Computed values

r2SCAN+U predicts that CaV(CO$_3$)$_2$ (space group R$\bar{3}$) (at 300 K) has a median free path ℓ of the phonons that carry heat of 23 nm, a thermal-conductivity-weighted median phonon group velocity of 3.5 km/s and a median lifetime of the phonons responsible for heat conduction of 5.2 ps. As measured, Mg3(PO4)2 (P21/c) has a refractive index of 1.54 (farringtonite, at 589 nm, least principal value, natural mineral). DFT-HSE06 predicts that farringtonite Mg$_3$(PO$_4$)$_2$ has a high-frequency dielectric constant of 2.35, an index of refraction (n) of 1.53, a birefringence magnitude of 0.016, a below-gap reflectance of 0.044 and an electronic contribution to the polarizability of 11.7 Å³ per formula unit. r2SCAN+SOC gives electrons in the conduction band of paraelectric hexagonal YGaO$_3$ a Seebeck coefficient S at T = 600 K and doping concentration 1e+18 cm⁻³ of -456 μV/K, a Seebeck coefficient S at T = 600 K and doping concentration 1e+19 cm⁻³ of -262 μV/K and a Seebeck coefficient S at T = 600 K and doping concentration 1e+20 cm⁻³ of -104 μV/K. DFT-r2SCAN predicts that InAs$_3$O$_9$ (space group Cc) has an electron Fröhlich parameter α$_e$ of 2.03, an electron polaron stabilization energy of 120 meV, a polaron-renormalized electron effective mass of 0.70 m0, a hole polaron coupling constant (Froehlich alpha) of 5.36, a h⁺ polaron binding energy of 334 meV and a mean polar LO phonon energy of 57 meV. DFT-r2SCAN gives ZnAl$_2$Se$_2$S$_2$ (space group C2) an index of refraction (polarization at polar angle 88° from z, azimuth 180° from x) of 2.266, a n (E ∥ b) of 2.270 and an index of refraction (polarization at polar angle 2° from z, azimuth 0° from x) of 2.292. DFT-r2SCAN gives La$_3$PdO$_6$ (space group R$\bar{3}$) (at 300 K) a third-order force as a percentage of the second-order force for classical thermal displacements of 15, a four-phonon scattering as a percentage of all scattering of heat-carrying phonons of 4 and a percent of lattice heat conduction due to interband phonon tunneling of 8. r2SCAN+SOC gives electrons in the conduction band of TiS$_3$ (space group Cmcm) (remark: The undoped crystal's own electrons and holes change the coefficient by 10 μV/K or more up to 10¹⁹ per cm³ at 600 K and up to 10²⁰ at 900 K, and the second set's often at heavier doping and lower temperature too. Those values, of which some even have their sign reversed, hang on the gap, and on giving electrons and holes the same relaxation time. r2SCAN usually makes a gap too narrow. HSE06 gives these bands a gap of 1.00 eV) a Seebeck coefficient S at T = 300 K and doping concentration 1e+18 cm⁻³ of -512 μV/K, a Seebeck coefficient S at T = 300 K and doping concentration 1e+19 cm⁻³ of -316 μV/K, a Seebeck coefficient S at T = 300 K and doping concentration 1e+20 cm⁻³ of -140 μV/K and a Seebeck coefficient S at T = 300 K and doping concentration 1e+21 cm⁻³ of -42 μV/K. r2SCAN+U and HSE06 gives LiNbO3-type FeScO$_3$ (space group R3c) an effective e$_{33}$ along the optimum direction of 1.35 C/m², a maximum d$_{33}$ over all directions of 5.2 pC/N, a largest shear piezoelectric modulus d of 5.8 pC/N, an absolute hydrostatic piezoelectric constant d$_h$ of 4.9 pC/N, a longitudinal g$_{max}$ of 28.1 mV m/N and a max. thickness-mode k² of 3.7 %. DFT-r2SCAN gives Sr$_2$LaCu$_2$GaO$_7$ (space group Ima2) a one-dimensional rms displacement of Sr atoms at 298 K of 0.088 angstrom, a one-dimensional rms displacement of La atoms at 298 K of 0.067 angstrom, a one-dimensional rms displacement of Cu atoms at 298 K of 0.072 angstrom, a one-dimensional rms displacement of Ga atoms at 298 K of 0.073 angstrom and a one-dimensional rms displacement of O atoms at 298 K of 0.091 angstrom. r2SCAN+rVV10 predicts that UCr₂Cs₂Se₆ (space group C2/m, #12) (at 600 K) has a median v$_g$ (heat carriers, lowest-κ direction) of 1.2 km/s and a median relaxation time τ of the heat carriers in the most thermally resistive direction of 6.3 ps. DFT-r2SCAN gives HoHSe (space group P$\bar{6}$m2) a powder SHG coefficient of 7.13 pm/V, a max. d$_{SHG}$ (all polarizations parallel) of 10.3 pm/V and a Miller's delta of 0.022 pm/V. In the lab, RhAsSe (pyrite type, Pa-3) shows a density of 8.16 g/cm³ (298 K, X-ray density). DFT-r2SCAN gives RhAsSe (space group P2$_1$3) an E_above_hull of 10 meV per atom, a cohesive energy E$_c$ of 4.28 eV per atom and a theoretical density of 8.02 g/cm3.